Computed values

Within LAK on r2SCAN geometries, an O atom (bonded to 3 Ga; to 2 Ga and 1 Zn without the defect; 1.52 Å from the defect) at an O vacancy holding one H (charge +1; as H on metal; the missing O was bonded to 3 Ga; nearest metals Ga at 1.6 Å, Ga at 2.1 Å, Ga at 2.7 Å, Ga at 2.8 Å and In at 3.3 Å) in amorphous phase of InGaZnO4 (3 K/ps quench) (remark: such values missed their lab check; a learned potential made the glass; includes a lasting rearrangement of the glass) is found to have a ¹⁷O C_Q of 4.97 MHz.

Within LAK on r2SCAN geometries, an O atom (bonded to 3 Ga; to 2 In and 2 Ga without the defect; 1.57 Å from the defect) at an O vacancy (charge +2; the missing O was bonded to 1 In and 2 Ga; nearest metals In at 2.1 Å, Ga at 2.2 Å, Ga at 2.3 Å, Ga at 2.7 Å and Ga at 3.2 Å) in amorphous indium gallium oxide with an atomic In:Ga ratio of 1:1 (remark: such values missed their lab check; a learned potential made the glass; includes a lasting rearrangement of the glass; the sign means little, as η is near 1) is found to have a ¹⁷O C_Q of -3.86 MHz.

An O atom (bonded to 4 In; 3.33 Å from the defect) at an O vacancy holding one H (charge +1; as H on metal; the missing O was bonded to 3 In; nearest metals In at 1.9 Å, In at 2.3 Å, In at 2.4 Å, In at 3.4 Å and In at 4.0 Å) in amorphous In2O3 was studied in HSE06 on r2SCAN geometries (remark: such values missed their lab check; a learned potential made the glass), where its ¹⁷O C_Q equals 4.86 MHz.

Within r²SCAN, an O atom (bonded to 1 In, 1 Ga and 1 Zn; 3.17 Å from the defect) at interstitial H (charge -1; as a hydroxyl; nearest metals Ga at 2.3 Å, Zn at 2.5 Å, Zn at 2.5 Å, Zn at 2.5 Å and Ga at 2.6 Å) in amorphous mixed oxide of indium, gallium and zinc in the atomic proportions 4:2:3 (remark: such values missed their lab check; a learned potential made the glass; it may ionize in a larger cell; metals trap two of the electrons, and in HSE06 such forms are almost never as stable as charge +1) is found to have a ¹⁷O C_Q of 5.62 MHz and a quadrupolar asymmetry parameter ηQ of 0.43.

An O atom (bonded to 1 In, 1 Ga and 2 Zn; 3.29 Å from the defect) at an O vacancy holding one H (charge +1; as H on metal; the missing O was bonded to 1 In and 3 Zn; nearest metals Zn at 1.8 Å, In at 2.1 Å, Zn at 2.4 Å, Zn at 2.4 Å and In at 3.6 Å) in amorphous mixed oxide of indium, gallium and zinc in the atomic proportions 5:1:6 was studied in r²SCAN (remark: such values missed their lab check; a learned potential made the glass), where its ¹⁷O C_Q equals -3.20 MHz and its quadrupolar asymmetry parameter ηQ equals 0.40.

An O atom (bonded to 1 In, 1 Ga and 2 Zn; 2.86 Å from the defect) at an O vacancy (charge 0; the missing O was bonded to 1 In, 1 Ga and 1 Zn; nearest metals In at 1.1 Å, Zn at 1.8 Å, Ga at 2.9 Å, Zn at 3.1 Å and Zn at 3.3 Å) in amorphous mixed oxide of indium, gallium and zinc in the atomic proportions 1:1:4 was studied in HSE06 on r2SCAN geometries (remark: such values missed their lab check; a learned potential made the glass), where its ¹⁷O C_Q equals -3.25 MHz.

An O atom (bonded to 1 In, 1 Ga and 2 Zn; 3.34 Å from the defect) at an O vacancy (charge 0; the missing O was bonded to 1 In and 3 Ga; nearest metals In at 1.8 Å, Ga at 2.0 Å, Ga at 2.3 Å, Ga at 2.3 Å and Zn at 3.5 Å) in amorphous mixed oxide of indium, gallium and zinc in the atomic proportions 2:3:1 was studied in HSE06 on r2SCAN geometries (remark: such values missed their lab check; a learned potential made the glass; the sign means little, as η is near 1), where its ¹⁷O C_Q equals 3.74 MHz.

Within LAK on r2SCAN geometries, an O atom (bonded to 1 In, 2 Ga and 1 Zn; 3.13 Å from the defect) at interstitial H (charge -1; as H on metal; nearest metals Zn at 1.7 Å, Zn at 2.1 Å, Ga at 2.5 Å, In at 3.2 Å and Zn at 3.4 Å) in amorphous mixed oxide of indium, gallium and zinc in the atomic proportions 1:3:2 (remark: such values missed their lab check; a learned potential made the glass; usually not the lowest form at this charge) is found to have a ¹⁷O C_Q of -2.76 MHz.

Within r²SCAN, an O atom (bonded to 3 Ga at 1.86 to 1.92 Å) (the 3rd highest in coupling of 3 such) in amorphous gallium zinc oxide with an atomic Ga:Zn ratio of 2:1 (defect-free, quenched sample 1) (remark: such values missed their lab check; a learned potential made the glass) is found to have a ¹⁷O C_Q of 5.17 MHz and a quadrupolar asymmetry parameter ηQ of 0.35.

Within r²SCAN, an O atom (bonded to 3 In and 1 Zn; 3.71 Å from the defect) at an O vacancy holding two H (charge +2; as one H on metal and a hydroxyl; the missing O was bonded to 4 In; nearest metals In at 2.0 Å, In at 2.2 Å, In at 2.3 Å, In at 2.5 Å and Ga at 3.5 Å) in amorphous In-Ga-Zn oxide (In:Ga:Zn = 3:1:2) (remark: such values missed their lab check; a learned potential made the glass; includes a lasting rearrangement of the glass) is found to have a ¹⁷O C_Q of -1.66 MHz and a quadrupolar asymmetry parameter ηQ of 0.72.

Within r²SCAN, an O atom (bonded to 3 Ga; 1.54 Å from the defect) at interstitial H (charge -1; as a hydroxyl; nearest metals Ga at 2.4 Å, Ga at 2.5 Å, Ga at 2.5 Å, Ga at 2.6 Å and Ga at 2.7 Å) in amorphous Ga2O3 (remark: such values missed their lab check; a learned potential made the glass; metals trap two of the electrons, and in HSE06 such forms are almost never as stable as charge +1; includes a lasting rearrangement of the glass) is found to have a ¹⁷O C_Q of 4.32 MHz and a quadrupolar asymmetry parameter ηQ of 0.25.

Within r²SCAN, an O atom (neighbours Ga at 1.85 Å (which has 4 O), Zn at 1.95 Å (4 O), In at 2.09 Å (4 O); 3.35 Å from the defect) at an O vacancy (charge 0; the missing O was bonded to 1 In, 2 Ga and 1 Zn; nearest metals Ga at 1.6 Å, In at 1.6 Å, Zn at 1.9 Å, Ga at 3.2 Å and Ga at 3.2 Å) in amorphous mixed oxide of indium, gallium and zinc in the atomic proportions 1:2:1 (remark: such values missed their lab check; a learned potential made the glass; includes a lasting rearrangement of the glass) is found to have a ¹⁷O C_Q of 5.10 MHz and a quadrupolar asymmetry parameter ηQ of 0.46.